Al₂GaCu₂Ba (No. 63) was studied in DFT (r2SCAN), where its Ba 5p orbital occupancy per atom equals 5.9, its band center ε_5p − EF of occupied Ba states equals -13.88 eV, its Cu 3d orbital occupancy per atom equals 9.7, its band center ε_3d − EF of occupied Cu states equals -3.66 eV, its Ga 4s orbital occupancy per atom equals 1.2 and its band center ε_4s − EF of occupied Ga states equals -6.89 eV.
BaCr3(BO3)4 (R32) was studied in r2SCAN+U, where its O 2p orbital occupancy per atom equals 5.0 and its band center ε_2p − EF of occupied O states equals -3.63 eV.